- monoclinic (P21/c) HfO2 with Mg on 6.25% of the cation sites and compensating vacancies on 3.12% of the O sites, clamped to the polar phase's (001) plane at -2% biaxial strain, in its own lowest orientation, one quasi-random Hf30Mg2O62 cell: r2SCAN+rVV10 (remark: not checked against measurements) ΔE relative to the polar Pca2_1 film -36.6 meV per formula unit
- reaction TaCp2N* → TaCpN* + (Cp)* on N-terminated ε-TaN(10-11): r2SCAN+rVV10//rev-vdW-DF2 (remark: the same calculation in rev-vdW-DF2 missed its lab check; an adsorbate's ring lies on the surface, and has nearly left its metal) activation energy from the adsorbed reactant 0.27 eV
- saddle point for the gas-phase SiH(CH3)3 + PH3 → CH3SiH(CH3)PH2 + CH4 protonolysis reaction, S = 0 pathway: ωB97X-D3(BJ) d(Si–C) of the breaking bond 2.17 Å, MBO(Si–C) for the breaking bond 0.57, d(H–P) of the breaking bond 1.93 Å, MBO(H–P) for the breaking bond 0.35, length of the developing silicon–phosphorus bond 2.69 Å, MBO of the forming Si–P bond 0.42
- amorphous In-Ga-O with In:Ga = 1:2, O atom (bonded to 1 In and 2 Ga; to 2 In and 2 Ga without the defect; 2.13 Å from the defect) at an O vacancy (charge 0; the missing O was bonded to 1 In and 2 Ga; nearest metals In at 1.6 Å, Ga at 1.7 Å, Ga at 2.4 Å, Ga at 3.2 Å and Ga at 3.7 Å): r2SCAN (remark: such values missed their lab check; a learned potential made the glass) ¹⁷O C_Q 6.10 MHz, quadrupole asymmetry parameter η 0.25
- SiH(CH3)3 adsorbed on Mo(110) precovered with 5.3 Br per nm², 1.12 nm² cell: rev-vdW-DF2 (remark: this method missed its lab check on clean surfaces; the layer rearranges into a higher form than its reference, and a lower one may exist; an adsorbed state may be short-lived; it may split as it lands; it binds differently on the clean surface) adsorption energy relative to that on the clean surface (positive = destabilized) -0.02 eV
- Zn_Se in free-standing monolayer 2H-WSe2: dielectric-dependent range-separated hybrid r2SCAN (remark: such values missed their lab check) ε(-2/-1) − E_v 2.73 eV, E_c − ε(-2/-1) -0.15 eV, position of the -1/-2 defect transition level relative to E_vac -3.04 eV
- ZnO (P63mc) with S on 1.39% of the O sites (5.9×10²⁰ cm⁻³), periodic array of neutral dopants, at the undoped r2SCAN lattice: r2SCAN (remark: not checked against measurements) mean linear eigenstrain of the cell 0.228 %, c-axis lattice strain upon cell relaxation 0.269 %, lattice strain perpendicular to the c axis upon cell relaxation 0.207 %, dopant-induced linear strain normalized to dopant density 3.87 Å³, theoretical bandgap shift caused solely by the dopants' lattice strain -0.011 eV
- hafnium zirconate (HfZrO4) (Pc, #7), (Al_Zr + F_O) complex, polar orthorhombic phase, Hf and Zr in alternate (001) planes, charge -1, spin 1/2, on the O site with 1 Hf and 2 Zr at a mean 2.11 Å, about C1 symmetry, nucleus: Al with 5 O at 1.90 to 1.98 Å and 1 F at 1.93 Å, part of the defect, 3.95 Å from the atom with the most spin: DD-PBE0 on HSE06 geometries ²⁷Al quadrupolar coupling constant 4.38 MHz, local spin population from Voronoi analysis 0.000 electrons